CuIn3 [#194] was studied in LDA, where its calculated bandgap energy equals 0.0 eV.
Hg4SSeTe2 [I-4] (+0.8% biaxial strain in the (100) plane) was studied in r²SCAN, where its calculated bandgap energy equals 0.0 eV.